First-principles data

[hybrid DFT (HSE06)] Nb2W2CN2 (C2), C2 order (remark: doubtful: it includes the strain energy of another functional's geometry): formation energy = -0.5 eV/atom
[DFT (r2SCAN)] Ta2Pb (I4/mmm, No. 139): formation energy = 0.3 eV/atom
[rev-vdW-DF2] GaB3N2Sb2 (Pm, No. 6): formation energy = 0.3 eV/atom
[DFT (LDA)] RuCrCoGa (F-43m): formation energy = -0.1 eV/atom
[r2SCAN+D3(BJ)-ATM] Hf4ZrSSe9 (P3m1, No. 156): formation energy = -1.6 eV/atom
[DFT (LDA)] BiAsTe3 (R3m): formation energy = -0.1 eV/atom
[DFT-PBEsol] BaPtSi (P213, No. 198): formation energy = -1.0 eV/atom
[DFT-PBEsol] WNi7 (I4/mmm, No. 139): formation energy = 0.0 eV/atom
[r2SCAN+D3(BJ)+SOC] Zr6SiP2 (P-62m): formation energy = -1.1 eV/atom
[SevenNet-l3i5 (machine-learned potential)] Hf8SiC3 (R-3m, No. 166): formation energy = -0.6 eV/atom
[MACE-MPA-0 (machine-learned potential)] BaCdZnBi2 (Cmc21, No. 36): formation energy = -0.4 eV/atom
[DFT (r2SCAN)] MgZnLa2Al2 (Immm, No. 71): formation energy = -0.3 eV/atom
[SevenNet-l3i5 (machine-learned potential)] Ba4Nb2O9 (P63/m, No. 176): formation energy = -2.8 eV/atom
[RPA@r2SCAN] NiNb4 (C2/m, No. 12): formation energy = 0.0 eV/atom
[hybrid DFT (HSE06)] Ba2PtCu (R3m, No. 160): formation energy = -0.5 eV/atom
[PET-OMat-S (machine-learned potential)] Rh3Ni2Cu (P3m1, No. 156): formation energy = 0.1 eV/atom
[DFT-PBEsol] ZrAu3 (Pmmn, No. 59): formation energy = -0.6 eV/atom
[OFR2] AuSnSb (F-43m, No. 216): formation energy = 0.0 eV/atom
[DFT (r2SCAN)] PtAu15 (P-6m2, No. 187): formation energy = 0.0 eV/atom
[DFT (r2SCAN)] YGe3 (I4/mmm): formation energy = -0.4 eV/atom
[WC] Ag7Tl (Fm-3m) (remark: doubtful: it includes the strain energy of another functional's geometry): formation energy = 0.0 eV/atom
[DFT-PBEsol] CdPbHg4Zn2Te8 (Cm, No. 8): formation energy = -0.2 eV/atom
[DFT (r2SCAN)] AuGa (Pnma, No. 62): formation energy = -0.2 eV/atom
[vdW-DF] NbSnS2Se2 (P-3m1) (remark: doubtful: it includes the strain energy of another functional's geometry): formation energy = -0.6 eV/atom
[DFT-PBEsol] La4AgAuSn4 (Cm, No. 8): formation energy = -0.8 eV/atom
[HSE06+D3(BJ)] V3Te4Se2 (P3m1, No. 156): formation energy = -0.5 eV/atom
[DFT-PBEsol] palladium monogermanide (P63/mmc, No. 194): formation energy = -0.4 eV/atom
[PET-MAD-S 1.6 (machine-learned potential)] MgHg4Zn3Te8 (P3m1): formation energy = -0.4 eV/atom
[DFT-PBEsol] Y4Ga3Sn (Pmm2): formation energy = -0.7 eV/atom
[DFT-PBEsol] B4N3As (Amm2, No. 38): formation energy = -0.3 eV/atom
[N12] Sn7Pb6Si (R3m) (remark: doubtful: it includes the strain energy of another functional's geometry): formation energy = 0.3 eV/atom
[r2SCAN+SOC] Au2PSe (R-3m, No. 166) (remark: doubtful: it includes the strain energy of another functional's geometry): formation energy = 0.1 eV/atom